First-principles data

Q: What does r2SCAN give for a dilute Sr solute on Ta's site in AlB2-type TaB2 in P6/mmm?
A: The E_sol at the solubility limit is 2.76 eV, the change in volume on solute incorporation is 9.3 Å³ per solute atom and the vacancy–solute binding energy at the most strongly binding neighbor site is -0.53 eV.

Task: estimate the r2SCAN result for a dilute Mg solute in L10 CoPt (remark: it replaces Co).
Answer: E_sol at the solubility limit 0.59 eV and change in volume on solute incorporation 4.7 Å³ per solute atom

Q: What does r2SCAN give for a dilute In solute in Re3As7 in No. 229 (remark: it replaces As)?
A: The E_sol at the solubility limit is 0.01 eV and the change in volume on solute incorporation is 1.8 Å³ per solute atom.

Task: estimate the r2SCAN result for a dilute Mn solute in CoRu in No. 51 (remark: it replaces Co).
Answer: E_sol at the solubility limit 0.05 eV, change in volume on solute incorporation 1.8 Å³ per solute atom and impurity magnetic moment 2.9 μB

Task: estimate the r²SCAN+rVV10 result for a dilute Mn solute in In3Te in No. 74 (remark: it replaces In).
Answer: E_sol at the solubility limit 0.56 eV, change in volume on solute incorporation -9.6 Å³ per solute atom and impurity magnetic moment 4.2 μB

Task: estimate the r²SCAN+rVV10 result for a dilute Si solute in Sb4Te3 in R-3m (remark: it replaces Sb).
Answer: E_sol at the solubility limit 0.58 eV and change in volume on solute incorporation -16.0 Å³ per solute atom

Task: estimate the r2SCAN result for a dilute Si solute in δ-NbN (remark: it replaces Nb).
Answer: E_sol at the solubility limit 1.40 eV and change in volume on solute incorporation -4.7 Å³ per solute atom

Task: estimate the r2SCAN result for a dilute Ag solute in NbAs in No. 109 (remark: it replaces Nb).
Answer: E_sol at the solubility limit 2.40 eV and change in volume on solute incorporation 5.7 Å³ per solute atom